DFT results

Sr₂FeTaO₆ (space group P4/mbm, no. 127) | r2SCAN+U | largest atomic moment 3.90 μB | magnetisation 0.00 T | lead of parallel spins over the best other order -228 meV per magnetic atom
Ba₂PdF₆ (space group Cmce, no. 64) | r2SCAN | formation energy -3.3 eV per atom